DFT results

compound  space group  system  functional  remark  result  experiment
MoAgGa2  P4/mmm  -  r2SCAN  -  phonon-limited resistivity at 300 K 24 μΩ cm  -
chalcopyrite silver indium disulfide  -  -  HISS  -  computed band gap 2.1 eV  band gap = 1.91 eV (chalcopyrite, 300 K, direct, photoconductivity)
cesium rubidium rhodium fluoride (Cs$_{2}$RbRhF$_{6}$)  R$\bar{3}$, #148  strained +0.75% in shear between [11$\bar{2}$0] and [0001]  r2SCAN  -  long-wavelength refractive index (mean over directions) 1.552  -
MgCd$_{3}$SSe$_{3}$  R3m, #160  -  DD-RSH-CAM  -  computed band gap 2.3 eV  -
Mg$_{4}$SeO$_{3}$  Pm$\bar{3}$m, #221  -  r2SCAN  -  hole mass (harmonic mean over directions) 0.686 m_e  -
Mn-Mo compound Mn$_{3}$Mo  Immm, #71  -1.6% (001) biaxial strain  PBEsol  without LO-TO splitting  highest zone-center phonon 298 cm⁻¹  -
Ti2SiPTe2  P-4m2  on the lattice of Hf2SiPTe2  LDA  -  density of states within about 0.2 eV of the Fermi level 0.349 states/eV per atom  -
RhCu2In  P4/mmm  +2.4% uniaxial strain along [001], other dimensions held  PBEsol  without LO-TO splitting  highest zone-center phonon 222 cm⁻¹  -
strontium hafnium lead oxide (Sr$_{3}$Hf$_{2}$PbO$_{9}$)  P$\bar{3}$m1, #164  -  PBEsol0  -  lowest optical phonon at the zone centre (negative if imaginary) -146.9 cm⁻¹  -
Nb-Pt compound NbPt  Pmma, #51  -  r2SCAN  -  phonon-limited resistivity at 300 K 18 μΩ cm  -
Mg4ZnO5  Immm  at 2 GPa  TM  -  computed band gap 3.4 eV  -
lanthanum copper zinc boride (LaCu$_{2}$Zn$_{2}$B)  P4/mmm, #123  -  r2SCAN  -  volume 16 Å³ per atom  -
Cs$_{2}$Li$_{2}$Cd$_{2}$Se$_{3}$S  C2, #5  -  PET-MAD-S 1.6 (machine-learned potential)  without LO-TO splitting  highest zone-center phonon 331 cm⁻¹  -
Pb$_{3}$SnSeTe$_{3}$  P4/mmm, #123  (001)-plane biaxial strain: +3%, cell clamped out of plane  HSE06  -  computed band gap 0.4 eV  -
AlAsO4  P3121  -0.75% biaxial strain in the (0001) plane  HSE06  -  lowest optical phonon at the zone centre (negative if imaginary) 46.48 cm⁻¹  -
magnesium cadmium zinc telluride (Mg$_{2}$CdZnTe$_{4}$)  Amm2, #38  -  PBEsol  -  bulk modulus 40 GPa  -
copper scandium aluminum telluride (CuSc$_{4}$AlTe$_{8}$)  P$\bar{4}$2m, #111  -  HSEsol  -  computed smallest direct gap 1.738 eV  -
Zr-Ti-Ag compound Zr$_{2}$TiAg  P4/mmm, #123  with the lattice vectors of Zr$_{2}$TiCu  PBEsol  -  density of states within about 0.2 eV of the Fermi level 0.764 states/eV per atom  -
CrGa2Te4  P-3m1  -  r2SCAN+rVV10  -  magnetic moment 0.5 μB per atom  -
barium magnesium telluride (BaMg$_{3}$Te$_{4}$)  P4/mmm, #123  -  MACE-MPA-0 (machine-learned potential)  without LO-TO splitting  highest zone-center phonon 268 cm⁻¹  -
Sr-Hf-Pd compound SrHfPd$_{2}$  P4/mmm, #123  -  HISS  -  bulk modulus 79 GPa  -
CaSn2Se3  Immm  +0.75% shear strain between [001] and [010]  r2SCAN  doubtful: the cell may not be fully relaxed  mean distance to the nearest neighbour 2.986 Å; shortest distance from Se to its first shell of neighbours 2.977 Å; longest distance from Se to its first shell of neighbours 3.052 Å  -
Mg$_{2}$Zn$_{2}$Se$_{3}$Te  Cm, #8  -  HSE06  -  volume 26 Å³ per atom  -
platinum niobium selenide (PtNbSe$_{4}$)  P2/m, #10  with the lattice vectors of ZrNbSe$_{4}$  rVV10  -  density of states within about 0.2 eV of the Fermi level 0.599 states/eV per atom  -
Fe-Pd-Cu compound Fe$_{2}$Pd$_{3}$Cu  P4/mmm, #123  -  HSE06  -  magnetic moment 1.3 μB per atom  -
tetragonal PbTiO3  P4mm  +2.4% shear strain between [100] and [001]  AK13  -  computed band gap 2.3 eV  -
gamma-MoC  P-6m2  -2% biaxial strain in the (0001) plane  LDA  -  density of states within about 0.2 eV of the Fermi level 0.206 states/eV per atom; mean Fermi velocity 5.677 10⁵ m/s; energy relative to the unstrained cell 22.42 meV/atom; mean in-plane stress, positive in tension -18.55 GPa  -
CrHfAs2  P-3m1  -  r2SCAN  -  density of states within about 0.4 eV of the Fermi level 0.416 states/eV per atom; largest spin moment on one atom 3.162 μB  -
Al4NAs2Bi  I-4  -  HSE06  -  formation energy -0.4 eV per atom  -
Mn-Ru-Bi compound MnRu$_{2}$Bi  Fm$\bar{3}$m, #225  -  LDA  -  density of states within about 0.2 eV of the Fermi level 0.736 states/eV per atom; mean Fermi velocity 2.692 10⁵ m/s; spin polarisation near the Fermi level 93.47 %; largest spin moment on one atom 3.342 μB  -
BaCdTiSe4  P4/nbm  -  r2SCAN  without LO-TO splitting  highest zone-center phonon 343 cm⁻¹  -
15R-zinc(II) sulfide  -  -  LDA  -  computed band gap 2.4 eV  ZnS (sphalerite, F-43m): band gap = 3.6 eV (at Γ)